Calculated properties

| Crystal | Symmetry | System | Theory | Remark | Result | experiment |
|---|---|---|---|---|---|---|
| molybdenum mononitride (MoN) | Pnma | under uniaxial strain of -1.6% in the [001] direction | PBEsol | - | electronic DOS in a window of about ±0.2 eV centered on the Fermi energy 0.418 states/eV per atom; energy relative to the unstrained structure 3.513 meV per atom; uniaxial stress (tension positive) -7.205 GPa | - |
| nickeline (nickel monoarsenide) | P63/mmc | biaxially strained by +2.25% in the (0001) plane, cell otherwise fixed | LDA | - | electronic DOS in a window of about ±0.2 eV centered on the Fermi energy 0.623 states/eV per atom; average Fermi velocity 5.185 10⁵ m/s; energy relative to the unstrained structure 14.26 meV per atom; mean biaxial stress (tension positive) 7.244 GPa | - |
| LaNiO2 | R-3m | keeping the GdNiO2 lattice | MGGAC | doubtful | electronic DOS in a window of about ±0.2 eV centered on the Fermi energy 1.152 states/eV per atom; DOS spin polarization near E_F -100 % | - |
| YCo | Cmcm | - | TPSS | - | electronic DOS in a window of about ±0.2 eV centered on the Fermi energy 1.077 states/eV per atom; average Fermi velocity 1.669 10⁵ m/s | - |
| iron monostannide (FeSn) | P6/mmm | keeping the FeGe lattice | MS2 | - | electronic DOS in a window of about ±0.2 eV centered on the Fermi energy 0.496 states/eV per atom; DOS spin polarization near E_F -44.13 %; largest single-site spin moment (m_max) 1.292 Bohr magnetons | unstrained FeSn (hexagonal, P6/mmm): ordered moment = 1.5 μB (for Fe, neutron diffraction) |
| USiS | P4/nmm | biaxially strained by +2.4% in the (001) plane, cell otherwise fixed | PBEsol | - | electronic DOS in a window of about ±0.2 eV centered on the Fermi energy 1.666 states/eV per atom; DOS spin polarization near E_F 73.27 %; largest single-site spin moment (m_max) 1.505 Bohr magnetons; energy relative to the unstrained structure 22.58 meV per atom; mean biaxial stress (tension positive) 7.675 GPa | - |
| CaCoSb2 | P4/nmm | at 4 GPa | PBEsol | - | electronic DOS in a window of about ±0.2 eV centered on the Fermi energy 0.541 states/eV per atom; DOS spin polarization near E_F 11.34 %; largest single-site spin moment (m_max) 0.553 Bohr magnetons; μ_orb of the most magnetic element 0.039 Bohr magnetons | - |
| GdCuAl4Ge2 | R-3m | - | PBEsol | - | electronic DOS in a window of about ±0.2 eV centered on the Fermi energy 0.241 states/eV per atom; DOS spin polarization near E_F -25.50 %; Voigt–Reuss–Hill shear modulus 56.27 GPa; polycrystalline Young's modulus (Hill) 138.7 GPa; elastic constant C11 167.6 GPa; elastic constant C12 55.33 GPa | - |
| Ba2Zn7Cd | P-4m2 | under uniaxial strain of +2% in the [110] direction | rSCAN | - | electronic DOS in a window of about ±0.2 eV centered on the Fermi energy 0.653 states/eV per atom | - |
| Zr2Al3Ni | R-3m | on the lattice of Zr2Fe3Ni | PBEsol | - | electronic DOS in a window of about ±0.2 eV centered on the Fermi energy 0.898 states/eV per atom | - |
| ZrTi2Mo | P4/mmm | - | MS1 | - | electronic DOS in a window of about ±0.2 eV centered on the Fermi energy 1.565 states/eV per atom; average Fermi velocity 2.778 10⁵ m/s | - |
| AgNaZn3O4 | Cm | - | LDA | - | electronic DOS in a window of about ±0.2 eV centered on the Fermi energy 0.065 states/eV per atom | - |